DFT results

Formula  Symmetry  System  Method  Result
MnFeRhGe  F-43m  -2.4% biaxial strain in the (111) plane  GGA-PBEsol  lattice constant a 5.769 Å; density 9.917 g/cm³; mean distance to the nearest neighbour 2.467 Å; shortest distance from Fe to its first shell of neighbours 2.460 Å; longest distance from Fe to its first shell of neighbours 2.610 Å; strain normal to the (111) plane 2.147 %
VSnS₂Se₂  P-3m1, No. 164  -  rev-vdW-DF2  lattice constant a 3.559 Å; lattice constant c 11.85 Å; density 5.004 g/cm³; mean distance to the nearest neighbour 2.547 Å
CdAl₄Sb₄Se  R3m, No. 160  under uniaxial strain of -2.4% in the [11-20] direction  HSE  lattice constant a 4.360 Å; lattice constant c 53.56 Å; density 4.516 g/cm³; mean distance to the nearest neighbour 2.606 Å; shortest distance from Al to its first shell of neighbours 2.411 Å; longest distance from Al to its first shell of neighbours 2.678 Å
MnCr₂GeS₆  R3, No. 146  R3-ordered, unlike-pair fraction 100%  r²SCAN  lattice constant a 6.126 Å; lattice constant c 16.56 Å; density 3.924 g/cm³; mean distance to the nearest neighbour 2.400 Å